A Ga atom (bonded to 4 O; to 5 O without the defect; 3.30 Å from the defect) at interstitial H (charge -1; as a hydroxyl; nearest metals Ga at 2.3 Å, Ga at 2.5 Å, In at 2.6 Å, In at 3.1 Å and In at 3.2 Å) in amorphous In-Ga-Zn oxide (In:Ga:Zn = 3:2:1) was studied in DFT (r2SCAN) (remark: not checked against measurements; a learned potential made the glass; metals trap two of the electrons, and in HSE06 such forms are almost never as stable as charge +1; includes a lasting rearrangement of the glass; without the cell's charged background, about 0.2 eV higher per unit of positive charge; with the core hole its sign may differ), where its initial-state Ga 1s binding-energy shift (relative to its element's mean in the defect-free film) equals 0.17 eV and its initial-state Ga 1s binding-energy shift (relative to the same atom without the defect) equals -0.02 eV.

A Ga atom (bonded to 4 O; 3.22 Å from the defect) at interstitial H (charge -1; as H on metal; nearest metals Zn at 1.6 Å, Ga at 1.7 Å, Zn at 3.0 Å, Ga at 3.2 Å and In at 3.3 Å) in a-InGaZnO4 obtained at a quenching rate of 3 K ps⁻¹ was studied in DFT (r2SCAN) (remark: not checked against measurements; a learned potential made the glass; usually not the lowest form at this charge; without the cell's charged background, about 0.2 eV higher per unit of positive charge; with the core hole its sign may differ), where its initial-state Ga 1s binding-energy shift (relative to its element's mean in the defect-free film) equals 0.20 eV and its initial-state Ga 1s binding-energy shift (relative to the same atom without the defect) equals -0.13 eV.

A Ga atom (bonded to 4 O; 3.43 Å from the defect) at an O vacancy (charge +2; the missing O was bonded to 2 Ga and 2 Zn; nearest metals Ga at 2.2 Å, Ga at 2.4 Å, Zn at 2.5 Å, Zn at 2.8 Å and Ga at 3.4 Å) in amorphous Ga-Zn oxide (Ga:Zn = 5:1) was studied in DFT (r2SCAN) (remark: not checked against measurements; a learned potential made the glass; without the cell's charged background, about 0.2 eV higher per unit of positive charge; with the core hole its sign may differ), where its initial-state Ga 1s binding-energy shift (relative to its element's mean in the defect-free film) equals 0.69 eV and its initial-state Ga 1s binding-energy shift (relative to the same atom without the defect) equals 0.58 eV.

A Ga atom (bonded to 5 O; to 4 O without the defect; 2.59 Å from the defect) at interstitial H (charge -1; as a hydroxyl; nearest metals Ga at 2.4 Å, Ga at 2.6 Å, Ga at 2.6 Å, Ga at 2.7 Å and Ga at 2.8 Å) in amorphous Ga2O3 was studied in DFT (r2SCAN) (remark: not checked against measurements; a learned potential made the glass; metals trap two of the electrons; includes a lasting rearrangement of the glass; without the cell's charged background, about 0.2 eV higher per unit of positive charge; with the core hole its sign may differ), where its initial-state Ga 1s binding-energy shift (relative to its element's mean in the defect-free film) equals -0.36 eV and its initial-state Ga 1s binding-energy shift (relative to the same atom without the defect) equals -0.31 eV.

A Ga atom (bonded to 5 O; 3.31 Å from the defect) at interstitial H (charge +1; as a hydroxyl; nearest metals In at 2.5 Å, In at 2.6 Å, In at 2.8 Å, Ga at 2.9 Å and In at 3.0 Å) in amorphous ternary oxide containing indium and gallium in a mole ratio of 2 to 1 was studied in DFT (r2SCAN) (remark: not checked against measurements; a learned potential made the glass; includes a lasting rearrangement of the glass; without the cell's charged background, about 0.2 eV higher per unit of positive charge; with the core hole its sign may differ), where its initial-state Ga 1s binding-energy shift (relative to its element's mean in the defect-free film) equals -0.03 eV and its initial-state Ga 1s binding-energy shift (relative to the same atom without the defect) equals -0.03 eV.

Within DFT (r2SCAN), a Ga atom (neighbours O at 1.83, 1.83, 1.86 and 1.92 Å; nearest metal Ga at 2.74 Å; 2.32 Å from the defect) at an O vacancy (charge +2; the missing O was bonded to 2 Ga and 1 Zn; nearest metals Ga at 2.3 Å, Zn at 2.4 Å, Ga at 2.6 Å, Ga at 3.5 Å and Ga at 3.6 Å) in In-Ga-Zn oxide (amorphous, 1:4:1 metal atomic ratio) (remark: not checked against measurements; a learned potential made the glass; without the cell's charged background, about 0.2 eV higher per unit of positive charge; with the core hole its sign may differ) is found to have an initial-state Ga 1s binding-energy shift (relative to its element's mean in the defect-free film) of 0.41 eV and an initial-state Ga 1s binding-energy shift (relative to the same atom without the defect) of 0.82 eV.

Within DFT (r2SCAN), a Ga atom (bonded to 5 O; to 4 O without the defect; 3.44 Å from the defect) at an O vacancy holding one H (charge +1; as H on metal; the missing O was bonded to 4 Zn; nearest metals Zn at 1.9 Å, Zn at 1.9 Å, Zn at 1.9 Å, Zn at 2.2 Å and Ga at 3.4 Å) in amorphous In-Ga-Zn oxide (In:Ga:Zn = 5:1:6) (remark: not checked against measurements; a learned potential made the glass; without the cell's charged background, about 0.2 eV higher per unit of positive charge; with the core hole its sign may differ) is found to have an initial-state Ga 1s binding-energy shift (relative to its element's mean in the defect-free film) of -0.32 eV and an initial-state Ga 1s binding-energy shift (relative to the same atom without the defect) of -0.14 eV.

A Ga atom (bonded to 4 O; to 5 O without the defect; 3.29 Å from the defect) at an O vacancy holding one H (charge -1; as H on metal; the missing O was bonded to 2 In and 1 Ga; nearest metals Ga at 1.5 Å, In at 1.8 Å, In at 2.3 Å, Ga at 3.0 Å and Ga at 3.3 Å) in amorphous ternary oxide containing indium and gallium in a mole ratio of 1 to 1 was studied in DFT (r2SCAN) (remark: not checked against measurements; a learned potential made the glass; it may ionize in a larger cell; metals trap two of the electrons, and in HSE06 such forms are almost never as stable as charge +1; without the cell's charged background, about 0.2 eV higher per unit of positive charge; with the core hole its sign may differ), where its initial-state Ga 1s binding-energy shift (relative to its element's mean in the defect-free film) equals 0.31 eV and its initial-state Ga 1s binding-energy shift (relative to the same atom without the defect) equals -0.14 eV.

A Ga atom (bonded to 4 O; 3.63 Å from the defect) at an O vacancy (charge +2; the missing O was bonded to 2 Ga; nearest metals Ga at 2.2 Å, Ga at 2.7 Å, Ga at 2.9 Å, In at 3.4 Å and In at 3.5 Å) in amorphous ternary oxide containing indium and gallium in a mole ratio of 1 to 2 was studied in DFT (r2SCAN) (remark: not checked against measurements; a learned potential made the glass; without the cell's charged background, about 0.2 eV higher per unit of positive charge; with the core hole its sign may differ), where its initial-state Ga 1s binding-energy shift (relative to its element's mean in the defect-free film) equals 0.44 eV and its initial-state Ga 1s binding-energy shift (relative to the same atom without the defect) equals 0.09 eV.

Within DFT (r2SCAN), a Ga atom (bonded to 4 O; 2.92 Å from the defect) at interstitial H (charge -1; as a hydroxyl; nearest metals Ga at 2.4 Å, Ga at 2.6 Å, Ga at 2.8 Å, Ga at 2.9 Å and Ga at 3.1 Å) in amorphous ternary oxide containing gallium and zinc in a mole ratio of 2 to 1 (remark: not checked against measurements; a learned potential made the glass; metals trap two of the electrons; without the cell's charged background, about 0.2 eV higher per unit of positive charge; with the core hole its sign may differ) is found to have an initial-state Ga 1s binding-energy shift (relative to its element's mean in the defect-free film) of 0.03 eV and an initial-state Ga 1s binding-energy shift (relative to the same atom without the defect) of 0.19 eV.

Within DFT (r2SCAN), a Ga atom (bonded to 4 O; 3.46 Å from the defect) at an O vacancy holding one H (charge -1; as H on metal; the missing O was bonded to 2 Ga and 1 Zn; nearest metals Ga at 1.5 Å, Ga at 1.7 Å, Zn at 2.1 Å, Zn at 3.2 Å and Zn at 3.4 Å) in In-Ga-Zn oxide (amorphous, 1:1:2 metal atomic ratio) (remark: not checked against measurements; a learned potential made the glass; metals trap two of the electrons, and in HSE06 such forms are almost never as stable as charge +1; without the cell's charged background, about 0.2 eV higher per unit of positive charge; with the core hole its sign may differ) is found to have an initial-state Ga 1s binding-energy shift (relative to its element's mean in the defect-free film) of 0.09 eV and an initial-state Ga 1s binding-energy shift (relative to the same atom without the defect) of -0.12 eV.

Within DFT (r2SCAN), a Ga atom (bonded to 4 O; 3.76 Å from the defect) at an O vacancy holding one H (charge -1; as H on metal; the missing O was bonded to 3 In; nearest metals In at 1.4 Å, In at 2.2 Å, In at 2.6 Å, In at 3.6 Å and Ga at 3.8 Å) in amorphous In-Ga-Zn oxide (In:Ga:Zn = 4:1:1) (remark: not checked against measurements; a learned potential made the glass; metals trap two of the electrons, and in HSE06 such forms are almost never as stable as charge +1; includes a lasting rearrangement of the glass; without the cell's charged background, about 0.2 eV higher per unit of positive charge; with the core hole its sign may differ) is found to have an initial-state Ga 1s binding-energy shift (relative to its element's mean in the defect-free film) of 0.03 eV and an initial-state Ga 1s binding-energy shift (relative to the same atom without the defect) of -0.10 eV.

A Ga atom (bonded to 5 O; 2.79 Å from the defect) at interstitial H (charge -1; as a hydroxyl; nearest metals Ga at 2.5 Å, Ga at 2.5 Å, Ga at 2.8 Å, In at 2.8 Å and In at 3.0 Å) in In-Ga-Zn oxide (amorphous, 1:2:1 metal atomic ratio) was studied in DFT (r2SCAN) (remark: not checked against measurements; a learned potential made the glass; it may ionize in a larger cell; metals trap two of the electrons, and in HSE06 such forms are almost never as stable as charge +1; includes a lasting rearrangement of the glass; without the cell's charged background, about 0.2 eV higher per unit of positive charge; with the core hole its sign may differ), where its initial-state Ga 1s binding-energy shift (relative to its element's mean in the defect-free film) equals 0.52 eV and its initial-state Ga 1s binding-energy shift (relative to the same atom without the defect) equals 0.34 eV.

Within DFT (r2SCAN), a Ga atom (neighbours O at 1.82, 1.82, 1.83 and 1.84 Å; nearest metal Ga at 2.81 Å; 2.44 Å from the defect) at interstitial H (charge +1; as a hydroxyl; nearest metals Ga at 2.4 Å, Zn at 2.6 Å, Ga at 2.7 Å, Ga at 2.9 Å and Zn at 3.0 Å) in In-Ga-Zn oxide (amorphous, 1:3:2 metal atomic ratio) (remark: not checked against measurements; a learned potential made the glass; without the cell's charged background, about 0.2 eV higher per unit of positive charge; with the core hole its sign may differ) is found to have an initial-state Ga 1s binding-energy shift (relative to its element's mean in the defect-free film) of 0.33 eV and an initial-state Ga 1s binding-energy shift (relative to the same atom without the defect) of 0.35 eV.

A Ga atom (with a share of the trapped electrons; neighbours O at 1.90, 1.91 and 2.09 Å; nearest metal Zn at 2.52 Å; 1.62 Å from the defect) at an O vacancy (charge 0; the missing O was bonded to 2 Ga and 1 Zn; nearest metals Zn at 1.5 Å, Ga at 1.6 Å, Ga at 2.5 Å, Zn at 3.0 Å and Ga at 3.3 Å) in amorphous Ga-Zn oxide (Ga:Zn = 1:1) was studied in DFT (r2SCAN) (remark: not checked against measurements; a learned potential made the glass; with the core hole its sign may differ), where its initial-state Ga 1s binding-energy shift (relative to its element's mean in the defect-free film) equals 0.22 eV and its initial-state Ga 1s binding-energy shift (relative to the same atom without the defect) equals -0.39 eV.

A Ga atom (bonded to 4 O and 1 H; to 4 O without the defect; 1.86 Å from the defect) at an O vacancy with one H 2.9 Å away (charge -1; as H on metal; the missing O was bonded to 2 Ga and 1 Zn; the metals nearest to the vacant site are In at 2.1 Å, In at 2.1 Å, Zn at 2.2 Å, Zn at 3.3 Å and Ga at 3.4 Å) in amorphous In-Ga-Zn oxide (In:Ga:Zn = 2:1:2) was studied in DFT (r2SCAN) (remark: not checked against measurements; a learned potential made the glass; it may ionize in a larger cell; metals trap two of the electrons, and in HSE06 such forms are almost never as stable as charge +1; includes a lasting rearrangement of the glass; without the cell's charged background, about 0.2 eV higher per unit of positive charge; with the core hole its sign may differ), where its initial-state Ga 1s binding-energy shift (relative to its element's mean in the defect-free film) equals 0.04 eV and its initial-state Ga 1s binding-energy shift (relative to the same atom without the defect) equals -0.09 eV.